DFT results

Formula; Symmetry; System; Method; Remark; E_surf [J/m2]
Mg6Ga2N; Fm-3m; (111) surface, 19.8 Å film; DFT (r2SCAN); -; 0.8
orthorhombic ZrPdSb; Pnma, #62; (001) facet, 15.8 Å film; mBEEF; doubtful: it includes the strain energy of another functional's geometry; 1.5
LaZrCu; Cmcm; (001) surface, 7.4 Å film; hybrid DFT (HSE06); doubtful: it includes the strain energy of another functional's geometry; 1.2
rhombohedral Zr2AlN; R-3m, #166; (11-20) facet, 8.0 Å film; optPBE-vdW; doubtful: it includes the strain energy of another functional's geometry; 1.9
monoclinic La2Ag2O5; C2/m, #12; (100) facet, 6.1 Å film; SevenNet-0 (machine-learned potential); -; 0.5
monoclinic HgSn3SbAs; P2_1/m, #11; (010) facet, 8.2 Å film; MACE-MPA-0 (machine-learned potential); -; 0.3
orthorhombic Sr2HfTe4; Pbam, #55; (010) facet, 13.1 Å film; DFT-PBEsol; -; 0.5
Ni5Si; Pmmn; (010) surface, 10.9 Å film; WC; doubtful: it includes the strain energy of another functional's geometry; 2.9
orthorhombic Ba2TiS3Se; Immm, #71; (010) facet, 12.2 Å film; optB88-vdW; doubtful: it includes the strain energy of another functional's geometry; 0.6
orthorhombic zinc metagermanate (ZnGeO3); Pnma, #62; (100) facet, 5.1 Å film; vdW-DF-C09; doubtful: it includes the strain energy of another functional's geometry; 1.5
orthorhombic sodium ozonide (NaO3); Imm2, #44; (010) facet, 10.8 Å film; DFT-PBEsol; -; 0.5
rhombohedral Hg2Zn3Se4Te; R3m, #160; (010) facet, 6.3 Å film; DFT (r2SCAN); -; 0.3
orthorhombic CoNi5; Cmmm, #65; (010) facet, 10.4 Å film; hybrid DFT (HSE06); doubtful: it includes the strain energy of another functional's geometry; 2.0
orthorhombic BaMgO2; Pnma, #62; (010) facet, 8.7 Å film; BEEF-vdW; doubtful: it includes the strain energy of another functional's geometry; 1.2
tetragonal IrNi; I4_1/amd, #141; (001) facet, 11.2 Å film; DFT-PBEsol; -; 3.3
tetragonal SrPdAuAs2; P4/nmm, #129; (100) facet, 4.5 Å film; DFT-PBEsol; -; 0.8
tetragonal BaIn2Ir4Sn4; I-42m, #121; (001) facet, 9.6 Å film; DFT-PBEsol; -; 1.4
tetragonal HfCoGe2; P4/nmm, #129; (101) facet, 10.4 Å film; DFT-PBEsol; -; 1.8
orthorhombic Cd4ZnSe2Te3; Imm2, #44; (010) facet, 6.6 Å film; DFT (r2SCAN); -; 0.3
tetragonal V5Cr4Ni; P4/mmm, #123; (101) facet, 11.3 Å film; PET-OMat-S (machine-learned potential); -; 2.9
rhombohedral vanadium sesquisulfide (V2S3); R-3c, #167; (11-20) facet, 11.2 Å film; DFT (r2SCAN); doubtful: the cells may be in different spin or electronic states, so their differences needn't come from the stated change; 0.1
tetragonal Sc2ZnAl2; P4/mbm, #127; (100) facet, 9.8 Å film; PET-OMat-S (machine-learned potential); -; 1.4
cubic PdNiSb; F-43m, #216; (110) facet, 4.1 Å film; MACE-MPA-0 (machine-learned potential); -; 0.9
monoclinic Ag7Cu2; C2/m, #12; (100) facet, 17.3 Å film; hybrid DFT (HSE06); doubtful: it includes the strain energy of another functional's geometry; 1.0
monoclinic In2GaP2As; Cm, #8; (010) facet, 6.1 Å film; PET-OMAD-S+D3(BJ) (machine-learned potential); -; 1.0
Nb5V; C2/m; (010) surface, 20.4 Å film; optB88-vdW; doubtful: it includes the strain energy of another functional's geometry; 2.1
B4PAs2Sb; Cm; (010) surface, 8.5 Å film; TPSS; doubtful: it includes the strain energy of another functional's geometry; 1.3
tetragonal MoIr3Al2; P4/mmm, #123; (110) facet, 6.1 Å film; DFT (LDA); doubtful: it includes the strain energy of another functional's geometry; 3.0
tetragonal ZrTiCu; I4mm, #107; (110) facet, 8.6 Å film; hybrid DFT (HSE06); doubtful: it includes the strain energy of another functional's geometry; 2.0
Ra2TeF2; I4/mmm; (100) surface, 8.9 Å film; DFT-PBEsol; -; 0.7
monoclinic YNiZn3; P2_1/m, #11; (010) facet, 6.0 Å film; DFT (LDA); doubtful: it includes the strain energy of another functional's geometry; 1.5
orthorhombic CsTlCu2Cl4; I222, #23; (100) facet, 7.4 Å film; hybrid DFT (HSE06); -; 0.1